HSE06-D3(BJ)//r2SCAN+rVV10 predicts that the etch step (*O)2SiF2 + MeOH(g) → (*O)SiF2(OCH3) + *OH (MeOH breaking the Si-O back bond; once the site has reacted with 1 HF) on amorphous SiO2 with 4.1 OH per nm² (at the Si that starts bonded to F at 1.57, F at 1.58, O at 1.59 and O at 1.61 Å, whose 1.61 Å bond breaks, 1.45 nm² cell) (remark: one patch of a glass that a learned potential made; one site of one small amorphous model; the surface is metastable, as it has a lower form) has a calculated electronic gap of the starting thin slab model, counting surface states of 7.41 eV, a position of the slab's highest filled level prior to reaction, with the vacuum level set to zero of -8.98 eV, a lowest unoccupied level of the slab relative to the vacuum level before reaction of -1.57 eV, a calculated electronic gap of the thin slab model at the TS geometry, counting surface states of 7.40 eV and a calculated electronic gap of the thin slab model with surface-bound products, counting surface states of 7.45 eV. r2SCAN+rVV10 gives the etch step (*Si)(*SiH)2SiF + H2O(g) → (*SiH)2SiF(OH) + *SiH (H2O breaking the Si-Si back bond) on H/Si(110) at a coverage of one H on every top-layer Si atom (computational cell spanning 1.25 nm² in the surface plane) (remark: its k-points omit Γ, so the gap may be too wide) a calculated electronic gap of the starting thin slab model, counting surface states of 2.08 eV, a calculated electronic gap of the thin slab model at the TS geometry, counting surface states of 1.98 eV and a calculated electronic gap of the thin slab model with surface-bound products, counting surface states of 2.11 eV. r2SCAN+rVV10 predicts that the etch step (*N)SiF3 + HCl(g) → *NH + SiClF3(g) (HCl breaking the last Si-N back bond; once the site has reacted with 2 HF) on a-Si₃N₄ slab carrying 4.3 F and 4.3 NH per nm² of surface (scission of the 1.68 Å bond at the Si with starting bonds Si-F 1.57, 1.57, 1.58 Å and Si-N 1.68 Å, in-plane cell area 1.16 nm²) (remark: its edge-sharing tetrahedra may be unusually reactive; one patch of a glass that a learned potential made; one site of one small amorphous model; the reference surface relaxed to a lower form; the surface is metastable, as it has a lower form) has a calculated thin-slab E_gap incl. surface states after reaction and desorption of any volatile product of 4.20 eV.